HSE06 on r²SCAN geometries gives an O atom (bonded to 2 In and 2 Zn; 3.67 Å from the defect) at interstitial H (charge -1; as a hydroxyl; nearest metals Ga at 2.3 Å, Zn at 2.5 Å, Zn at 2.6 Å, In at 3.0 Å and Zn at 3.1 Å) in amorphous InGaZnO4 (cooled at 3 K/ps) (remark: such values missed their lab check; a learned potential made the glass; it may ionize in a larger cell; metals trap two of the electrons, and in HSE06 such forms are almost never as stable as charge +1) a quadrupole coupling C_Q of ¹⁷O of -2.38 MHz.